First-principles data

When Sr4Au4InAg3 (P1) is calculated with LDA (remark: doubtful: it includes the strain energy of another functional's geometry), the mixing energy relative to SrAuAg and SrAuIn in the C2/m structure is 10.78 meV per atom.